crystal; symmetry; system; functional; remark; smallest-magnitude principal value of the ²⁵Mg hyperfine tensor [MHz]; principal value of A(²⁵Mg) with the second-largest magnitude [MHz]; largest-magnitude principal value of the ²⁵Mg hyperfine tensor [MHz]
MgO; Fm-3m; vacancy of Mg next to a vacancy of O, charge +1, spin 1/2, about C4v symmetry, nucleus: Mg with 6 O at 2.00 to 2.24 Å, 2.24 Å from the atom with the most spin; hybrid DFT (HSE06); the isotropic part lacks core polarization; 3.94; 6.41; 6.41
α-Al2O3; -; Mg_{Al} center, charge 0, spin 1/2, about C1 symmetry, nucleus: Mg with 6 O at 1.90 to 2.34 Å, part of the defect, 2.34 Å from the atom with the most spin; hybrid DFT (HSE06); the isotropic part lacks core polarization; 1.62; 2.81; 2.81
β-Ga2O3; -; Mg_{Ga} center, charge 0, spin 1/2, on the Ga site with 6 O at a mean 2.00 Å, about C1 symmetry, nucleus: Mg with 6 O at 1.98 to 2.15 Å, part of the defect, 2.15 Å from the atom with the most spin; hybrid DFT (HSE06); the isotropic part lacks core polarization; 1.38; 2.23; 2.24
rutile SnO2; P42/mnm; Mg on Sn's site, charge -1, spin 1/2, about Cs symmetry, nucleus: Mg with 6 O at 2.02 to 2.20 Å, part of the defect, 2.2 Å from the atom with the most spin; hybrid DFT (HSE06); the isotropic part lacks core polarization; 1.02; 1.77; 1.79
beta-Si3N4; -; Mg_{Si} center, charge 0, spin 1, about Cs symmetry, nucleus: Mg with 4 N at 1.91 to 2.02 Å, part of the defect, 1.98 Å from the atom with the most spin; hybrid DFT (HSE06); the isotropic part lacks core polarization; 2.87; 3.11; 3.20
monoclinic HfO2; P21/c; Mg on Hf's site next to interstitial H, charge 0, spin 1/2, about C1 symmetry, nucleus: Mg with 6 O at 2.04 to 2.31 Å and 1 H at 2.09 Å, part of the defect, 2.56 Å from the atom with the most spin; hybrid DFT (HSE06); "this charge is never the stable one; the isotropic part lacks core polarization"; 1.45; 2.19; 2.20
InGaZnO4; P2/m; V_{Zn}–Mg_{Zn} pair, Ga and Zn ordered in rows, charge -1, spin 1/2, about C1 symmetry, nucleus: Mg with 5 O at 1.98 to 2.09 Å, part of the defect, 4.02 Å from the atom with the most spin; hybrid DFT (HSE06); "this charge is never the stable one; the isotropic part lacks core polarization"; 0.08; 0.08; -0.11
alpha-quartz SiO2; P3_221; Mg_{Si}–F_{O} pair, charge 0, spin 1/2, about C1 symmetry, nucleus: Mg with 3 O at 1.82 to 1.99 Å and 1 F at 1.95 Å, part of the defect, 1.99 Å from the atom with the most spin; hybrid DFT (HSE06); "HSE06, which gave the structure, may spread the hole too far; the isotropic part lacks core polarization"; 2.62; 3.44; 3.55